Computed values

formula, space group, method, remark, result
NiSi2, I4/mmm, SevenNet-l3i5 (machine-learned potential), doubtful: it relaxed to a cell whose proportions differ from the given one's by over 8%, shear modulus (Hill average) 56.06 GPa; Young's modulus (Hill average) 152.0 GPa; energy relative to the fluorite structure 297.2 meV/atom; Poisson's ratio (Hill average) 0.356
MnFePb4, I422, MACE-MPA-0 (machine-learned potential), -, shear modulus (Hill average) 19.31 GPa; Young's modulus (Hill average) 51.70 GPa; elastic constant C11 82.68 GPa; elastic constant C12 39.11 GPa; elastic constant C13 40.41 GPa; elastic constant C33 75.57 GPa
Pb3HfTi2O9, Pmm2, MACE-MPA-0 (machine-learned potential), -, shear modulus (Hill average) 21.33 GPa; Young's modulus (Hill average) 58.09 GPa
Ga3PAs2, Imm2, PET-MAD-S 1.6 (machine-learned potential), -, shear modulus (Hill average) 42.86 GPa; Young's modulus (Hill average) 106.0 GPa
ordered AlSb0.25As0.75, P-43m, GFN1-xTB (tight binding), -, shear modulus (Hill average) 13.57 GPa; Young's modulus (Hill average) 38.17 GPa; elastic constant C11 88.59 GPa; elastic constant C12 57.76 GPa; elastic constant C44 12.46 GPa
silver metaniobate (AgNbO3), Fd-3m, r²SCAN, -, shear modulus (Hill average) 60.09 GPa; Young's modulus (Hill average) 156.8 GPa; elastic constant C11 197.6 GPa; elastic constant C12 101.6 GPa; elastic constant C44 69.84 GPa
GeSi2, I-4m2, PBE, -, shear modulus (Hill average) 58.74 GPa; Young's modulus (Hill average) 141.2 GPa; elastic constant C11 164.7 GPa; elastic constant C12 23.41 GPa; elastic constant C13 48.84 GPa
Li3AgO3, P42/mnm, LDA+U, -, shear modulus (Hill average) 32.64 GPa; Young's modulus (Hill average) 85.98 GPa; elastic constant C11 111.3 GPa; elastic constant C12 47.34 GPa; elastic constant C13 66.28 GPa
Ga2PAs, Pmn21, PET-OMat-S+D3(BJ) (machine-learned potential), -, shear modulus (Hill average) 44.35 GPa; Young's modulus (Hill average) 110.8 GPa; Poisson's ratio (Hill average) 0.249; Vickers hardness (empirical estimate) 6.696 GPa; longitudinal speed of sound in a polycrystal 5.294 km/s; transverse speed of sound in a polycrystal 3.059 km/s
Sc4Al3N7, Cm, PET-OMat-S (machine-learned potential), -, shear modulus (Hill average) 147.8 GPa; Young's modulus (Hill average) 357.8 GPa
Cu3In5Sn3Sb, Amm2, PET-OMat-S (machine-learned potential), -, shear modulus (Hill average) 6.98 GPa; Young's modulus (Hill average) 19.96 GPa
LaNaTi2O6, P4/mmm, MACE-MPA-0 (machine-learned potential), -, shear modulus (Hill average) 95.52 GPa; Young's modulus (Hill average) 245.3 GPa; elastic constant C11 330.7 GPa; elastic constant C12 100.6 GPa; elastic constant C13 130.3 GPa; elastic constant C33 319.3 GPa
Li2Sc2SiGe3O12, P1, rigid-ion Morse (force field), -, shear modulus (Hill average) 56.69 GPa; Young's modulus (Hill average) 142.2 GPa; Poisson's ratio (Hill average) 0.254; longitudinal speed of sound in a polycrystal 6.780 km/s; transverse speed of sound in a polycrystal 3.893 km/s; elastic Debye temperature 561.9 K
Na2InCrO4, C2/m, MACE-MPA-0 (machine-learned potential), -, shear modulus (Hill average) 62.51 GPa; Young's modulus (Hill average) 154.7 GPa; Poisson's ratio (Hill average) 0.238; longitudinal speed of sound in a polycrystal 6.141 km/s; transverse speed of sound in a polycrystal 3.602 km/s; elastic Debye temperature 520.4 K
zinc blende Sn0.5Ge0.5, -, PBEsol, -, shear modulus (Hill average) 30.75 GPa; Young's modulus (Hill average) 77.16 GPa; elastic constant C11 81.75 GPa; elastic constant C12 37.66 GPa; elastic constant C44 38.45 GPa
Sc2O2Se, I4/mmm, SevenNet-0 (machine-learned potential), -, shear modulus (Hill average) 20.89 GPa; Young's modulus (Hill average) 58.32 GPa; elastic constant C11 193.7 GPa; elastic constant C12 61.42 GPa; elastic constant C13 43.65 GPa; elastic constant C33 163.0 GPa